Within CCSD(T)//ωB97X-D3(BJ), gaseous Se2 (name: diselenium) (remark: not checked against measurements) is found to have a VIE of 8.73 eV, an adiabatic ionization energy of 8.77 eV, an EA_v of 1.74 eV and an E(neutral) − E(anion) at the anion's equilibrium geometry of 1.98 eV. Within hybrid DFT (HSE06), interstitial O in non-crystalline Ga-Zn oxide of metal ratio Ga:Zn = 5:1 (at a site where it rests at charge 0 as a peroxide ion, with O bonded to Ga at 1.94 Å, Ga at 2.27 Å, and O bonded to Ga at 1.92 Å, Zn at 2.25 Å, Ga at 2.32 Å, Fermi level at the conduction band minimum, against ½O2) (remark: a learned potential made the glass; not checked against measurements, and a related check on crystals missed; a single hole may be bound too weakly; one site in one model) is found to have a defect formation energy, q = -1 of -0.47 eV.